{"formula": "Ca1 Ge2 Mn2", "sg": "Fmmm, no. 69", "xc": "hybrid DFT (HSE06)", "net magnetic moment [μB/atom]": 1.68}
{"formula": "Al1 Ga1 N2", "sg": "P4/mmm, no. 123", "case": "uniaxially strained by +3% along [100], zero transverse strain", "xc": "DFT (PBEsol)", "static dielectric constant": 38.1}
{"formula": "SrIrGe2", "sg": "R-3m", "xc": "DFT-LDA", "density of states within about 0.2 eV of the Fermi level [states/eV per atom]": 0.606, "mean Fermi velocity [10⁵ m/s]": 4.035}
{"formula": "Bi1 In4 P3", "sg": "P-43m, no. 215", "xc": "PBEsol+D3", "remark": "without LO-TO splitting", "highest zone-center phonon frequency [cm-1]": 298}
{"formula": "Cu4 In1 La1", "sg": "F-43m, no. 216", "case": "ε_biax = +2% in the (001) plane", "xc": "r2SCAN+D3(BJ)", "energy relative to the unstrained cell [meV/atom]": 5.329, "mean in-plane stress, positive in tension [GPa]": 2.452}
{"formula": "Al6 As5 Ga1 Sb2", "sg": "R3m, no. 160", "xc": "PET-MAD-S 1.6 (machine-learned potential)", "elastic constant C44 [GPa]": 32.33, "Poisson's ratio (Hill average)": 0.258, "Vickers hardness (empirical estimate) [GPa]": 5.376, "longitudinal speed of sound in a polycrystal [km/s]": 5.174, "transverse speed of sound in a polycrystal [km/s]": 2.954, "elastic Debye temperature [K]": 335.6}
{"formula": "MgScGa2", "sg": "P4/mmm", "xc": "r2SCAN+D3(BJ)-ATM", "calculated band gap [eV]": 0.00}
{"formula": "Hf3 N4", "sg": "Pnma, no. 62", "xc": "PET-MAD-S 1.6+D3(BJ) (machine-learned potential)", "formation energy [eV/atom]": -1.97}